Simulation summary

## Cs2SnBr3ClI2 (Fmm2)
SCAN+rVV10 results
remark: doubtful: it includes the strain energy of another functional's geometry
E_mix (ref. Cs2SnBr4I2 and Cs2SnCl4I2, both I4/mmm): 2.351 meV/atom